Simulation summary

MoO2Cl2 adsorbed on a full inhibitor layer of diethyl sulfide (bound by Et2S → C2H5S* + C2H5*; 2.2 per nm²) on pristine (100) surface of TiN (lateral cell area 1.78 nm², under 10 Pa of gas) was studied in transition-state theory on optB88-vdW//r²SCAN+rVV10 (remark: not checked against measurements; with estimated vibrations), where its log10 of the equilibrium fractional coverage by the intact molecule, ignoring reactions (400 °C) equals 0.0. 1-octanethiol adsorbed on amorphous Si3N4, surface groups: 4.3 NH2/nm² + 4.3 NH/nm² (lateral cell area 2.33 nm², under 10 Pa of gas) was studied in transition-state theory on optB88-vdW//r²SCAN+rVV10 (remark: not checked against measurements; one patch of a glass that a learned potential made; the slab has a lower form), where its log10 of the equilibrium fractional coverage by the intact molecule, ignoring reactions (250 °C) equals -4.1. Within transition-state theory on r²SCAN+rVV10, TaCl5 adsorbed on a full inhibitor layer of (dimethylamino)trimethylsilane (bound by SiMe3(NMe2) + H* → SiC3H9* + C2H7N; 2.8 per nm²), less one molecule per cell, on a-SiO2 slab with 4.1 surface OH per nm² (lateral cell area 1.45 nm², under 10 Pa of gas) (remark: not checked against measurements; one patch of a glass that a learned potential made; the slab has a lower form; with estimated vibrations) is found to have a log10 of the equilibrium fractional coverage by the intact molecule, ignoring reactions (400 °C) of -7.2. BCl3 adsorbed on a-Al2O3 slab with 7.2 surface OH per nm² (lateral cell area 1.11 nm², under 10 Pa of gas) was studied in transition-state theory on optB88-vdW//r²SCAN+rVV10 (remark: not checked against measurements; includes a surface proton's move; one patch of a glass that a learned potential made; the slab has a lower form), where its log10 of the equilibrium fractional coverage by the intact molecule, ignoring reactions (250 °C) equals 0.0.